Calculated properties

1. Ti at the Σ9 (221)[1-10] symmetric tilt grain boundary in bcc W, substituting for W 0.2 Å from the boundary plane, one solute atom per 0.90 nm²: r²SCAN (remark: this method missed its lab check) segregation energy from substitutional solution in bulk tungsten (negative when the solute is bound) 0.04 eV